Simulation summary

Q: What does r2SCAN give for monoclinic CsTlCd2Cl6 (#11) (without spin polarization)?
A: The crystal density is 4.35 g/cc and the crystal binding energy relative to isolated atoms is 2.81 eV atom⁻¹.

Task: estimate the r2SCAN result for monoclinic KNaV2O6 (#15).
Answer: crystal density 2.91 g/cc, decomposition energy ΔEd (compound minus competing phases) -13 meV per atom and crystal binding energy relative to isolated atoms 5.37 eV atom⁻¹

Task: estimate the r2SCAN result for Rb3FeO3 (C2/m).
Answer: crystal density 4.27 g/cc, decomposition energy ΔEd (compound minus competing phases) 1 meV per atom and crystal binding energy relative to isolated atoms 3.77 eV atom⁻¹

Q: What does r2SCAN give for monoclinic NiWO4 (#13)?
A: The crystal density is 8.00 g/cc.

Q: What does r2SCAN give for tetragonal Ba2TiSnN4 (#129)?
A: The crystal density is 6.11 g/cc, the decomposition energy ΔEd (compound minus competing phases) is 86 meV per atom and the crystal binding energy relative to isolated atoms is 4.83 eV atom⁻¹.

Task: estimate the r2SCAN result for trigonal GdAl2Si2 (#164).
Answer: crystal density 4.38 g/cc, decomposition energy ΔEd (compound minus competing phases) -11 meV per atom, crystal binding energy relative to isolated atoms 4.52 eV atom⁻¹ and DOS(EF) 0.35 per eV per atom

Q: What does r²SCAN+rVV10 give for tetragonal Ti2NbCu (#131)?
A: The crystal density is 6.70 g/cc, the decomposition energy ΔEd (compound minus competing phases) is 55 meV per atom, the crystal binding energy relative to isolated atoms is 5.21 eV atom⁻¹ and the DOS(EF) is 0.68 per eV per atom.

Q: What does r2SCAN give for monoclinic Rb3AlO3 (#12)?
A: The crystal density is 4.04 g/cc, the decomposition energy ΔEd (compound minus competing phases) is -62 meV per atom and the crystal binding energy relative to isolated atoms is 4.16 eV atom⁻¹.

Task: estimate the r2SCAN result for CoNi3Zn2Al2 (P4/mmm).
Answer: crystal density 7.55 g/cc, decomposition energy ΔEd (compound minus competing phases) 10 meV per atom, crystal binding energy relative to isolated atoms 4.02 eV atom⁻¹ and DOS(EF) 0.47 per eV per atom

Q: What does r2SCAN give for orthorhombic HSi3O5F (#40)?
A: The crystal density is 1.46 g/cc, the decomposition energy ΔEd (compound minus competing phases) is 31 meV per atom and the crystal binding energy relative to isolated atoms is 5.80 eV atom⁻¹.

Task: estimate the r²SCAN+U+rVV10 result for tetragonal K3Mn2Cl7 (#139).
Answer: crystal density 2.50 g/cc and decomposition energy ΔEd (compound minus competing phases) 19 meV per atom
Measurements on it find a density of 2.45 g/cm³ (K3Mn2Cl7 type, tetragonal, pycnometry).

Q: What does r2SCAN give for tetragonal YbPO4 (#141)?
A: The crystal density is 6.39 g/cc, the decomposition energy ΔEd (compound minus competing phases) is -162 meV per atom and the crystal binding energy relative to isolated atoms is 5.87 eV atom⁻¹.